According to r²SCAN+rVV10, (cyclopentadienyl)tris(dimethylamido)hafnium adsorbed on clean platinum (111) surface (1.07 nm² periodic slab model) (remark: its electronic state is in doubt) has a minimum interatomic distance between Hf of the adsorbed molecule and Pt of the substrate surface of 2.94 Å, a minimum interatomic distance between N of the adsorbed molecule and Pt of the substrate surface of 2.13 Å, a largest Hf-N bond stretch on adsorption of 8 % and a net QTAIM (Bader) charge of the adsorbed species of 0.62 e.